DFT results

formula & space group & theory & hyperbolic window width [eV] & mean imaginary part of the interband dielectric function from 800 to 2500 nm \\
\hline
CuAuGe & P4/nmm & r²SCAN & 0.00 & 33 \\
CaLa2Zn8 & Immm & r²SCAN & 0.00 & 49 \\
calcium iridium palladium germanide (CaIrPdGe$_2$) & I$\bar{4}$m2, tetragonal & r²SCAN & 0.00 & 32 \\
Ta-W-Mo compound Ta$_2$WMo$_8$ & C2/m, monoclinic & r²SCAN & 0.00 & 33 \\
Ba-Au-Zn-Bi compound Ba$_2$Au$_6$ZnBi & C2/m, monoclinic & r²SCAN & 0.00 & 34 \\
Zn-Ga-Al compound Zn$_8$GaAl$_6$ & P$\bar{3}$, trigonal & r²SCAN & 0.00 & 113 \\
RbPbBi & Imm2 & r²SCAN+rVV10 & 0.45 & 30 \\
Fe-Co compound FeCo$_7$ & P4/mmm, tetragonal & r²SCAN & 0.00 & 27 \\
scandium magnesium hydride (Sc$_2$MgH$_2$) & I4/mmm, tetragonal & r²SCAN & 0.00 & 17 \\
La-Pd-Cu compound LaPd$_2$Cu & R$\bar{3}$m, rhombohedral & r²SCAN & 0.00 & 28 \\
La-Zn-Ga compound La$_5$ZnGa$_4$ & P4/mmm, tetragonal & r²SCAN & 0.00 & 37 \\
Sr-Mg-Ag compound Sr$_6$MgAg$_5$ & Immm, orthorhombic & r²SCAN & 0.00 & 8.2 \\